Calculated properties

rev-vdW-DF2 gives ZrCl4 adsorbed on Si-terminated ZrSi2(021) (axes c < a < b) a shortest interfacial Zr–Si bond, adsorbate Zr to surface Si of 2.80 Å, a nearest-neighbour distance from adsorbate Zr to surface Zr of 3.64 Å, a shortest interfacial Cl–Zr bond, adsorbate Cl to surface Zr of 2.66 Å and a max. Zr-Cl bond length (adsorbate) of 2.53 Å. r2SCAN+rVV10 predicts that Zr(NMe2)4 adsorbed on bare Si(100), with buckled dimers (p(2×2)) (undissociated, 0.85 molecules/nm²) has a closest bonding distance of adsorbate Zr to surface Si of 3.03 Å, a closest bonding distance of adsorbate N to surface Si of 1.84 Å, a largest adsorption-induced change in Zr-N bond length of 0.320 Å and a largest adsorption-induced change in C-N bond length of 0.036 Å.